Calculated properties

With optB88-vdW, we obtain for a neutral S vacancy defect (site 6 of 9) in TaW4S9Te [R3m] (45-atom cell) a density of states within about 0.4 eV of the Fermi level of 0.129 states/eV per atom. Calculations on TiIrGe(11-20) [P-6m2] (6.4 Å film) with HSE06 hybrid DFT (remark: doubtful: it includes the strain energy of another functional's geometry) yield a surface energy of 2.1 J/m². With r2SCAN+D3(BJ)-ATM, we obtain for Ag3CuIn(100) [Pnma] (3.5 Å film) a work function of 4.2 eV. Calculations on SrRhAs [P213] with r2SCAN+SOC yield a density of states within about 0.4 eV of the Fermi level of 0.309 states/eV per atom. Calculations on TiW4(110) [I4/m] (10.0 Å film) with r2SCAN meta-GGA yield a mean distance to the nearest neighbour of 2.625 Å, a distance between the film's outermost nuclei of 8.669 Å and a shortest distance between two atoms of 2.530 Å. With r2SCAN meta-GGA, we obtain for CsKCd2Sb2(11-20) [P-3m1] (9.6 Å film) an electron affinity of 2.7 eV. Calculations on ZrTi2Pt3Si3 [P3m1] with DFT (PBEsol) yield a formation energy of -1.0 eV per atom. Calculations on Y2PdGa(110) [P4/mmm] (7.4 Å film) with HISS (remark: doubtful) yield a density of states within about 0.2 eV of the Fermi level of 0.694 states/eV per atom. With HSE06 hybrid DFT, we obtain for a neutral P vacancy defect (6-fold site) in Cs3RbAu2P2 [Pm] (32-atom cell) (remark: doubtful) a net spin moment of the cell of 1 μB. Calculations on Fe7Co(100) [I4/mmm] (4.0 Å film) with DFT (PBEsol) yield a work function of 4.9 eV. With N12, we obtain for Pt3Ni5 [Cmmm] a density of states within about 0.4 eV of the Fermi level of 1.581 states/eV per atom, a spin polarisation near the Fermi level of -39.22 % and a largest spin moment on one atom of 0.622 μB. With OFR2, we obtain for a (110) thin film of La3CuO6 (about 10 Å thick (on the ordered crystal's own axes), with S for the outermost O) an ionization energy of 5.6 eV. With rVV10, we obtain for a sheet of VCl3 [C2/m] (1 layer) a magnetic moment of 0.5 μB per atom. Calculations on Mg14ZrNi [P-6m2] with r2SCAN+rVV10+SOC yield a density of states within about 0.4 eV of the Fermi level of 0.460 states/eV per atom. Calculations on Ru at the Al position in NiAl2O4 [I41/amd] (1 in 8) with DFT (PBEsol) yield a density of states within about 0.4 eV of the Fermi level of 0.465 states/eV per atom, a spin polarisation near the Fermi level of -83.88 %, a net spin moment of the cell of 9 μB and a largest spin moment on one atom of 1.523 μB. With DFT (PBEsol), we obtain for ThCuPO [P4/nmm] a volume of 15 Å³ per atom.